Simulation summary

Within r²SCAN-D4//ωB97X-D3(BJ), the gas-phase reaction WF6 + Si(OH)3(Si(OH)3) → W(Si(OH)3)F5 + SiF(OH)3 (second reactant: a molecular model of an oxygen vacancy, which is an Si-Si bond; surface modeled: silica) (remark: not checked against measurements) is found to have a reaction enthalpy at 298 K of -11.3 kJ/mol. Within r²SCAN-D4//ωB97X-D3(BJ), the gas-phase addition WO2Cl2 + SiCl(CH3)3 → WO(Si(CH3)3(O))Cl3 (remark: not checked against measurements) is found to have a reaction enthalpy at 298 K of -72.2 kJ/mol.